Computed values

We ran PBEsol on Ba$_{2}$Mn$_{3}$As$_{2}$O$_{2}$ (I4/mmm, tetragonal) (remark: not the ground state) and found that its atomic volume is 17.3 Å³ per atom.